Ni4YNaSi2 (P-6m2, hexagonal) was studied in PET-OMat-S (machine-learned potential), where its E_f equals -0.44 eV per atom.
Pt3SSe5 (P3m1, trigonal) was studied in PBE+D3(BJ), where its E_f equals -0.39 eV per atom.
In4P2AsSb (R3m, rhombohedral) was studied in SevenNet-l3i5 (machine-learned potential), where its E_f equals -0.17 eV per atom.
AgW (Cmme, orthorhombic) was studied in SevenNet-l3i5 (machine-learned potential) (remark: doubtful: it relaxed to a cell whose proportions differ from the given one's by over 8%), where its E_f equals 0.29 eV per atom.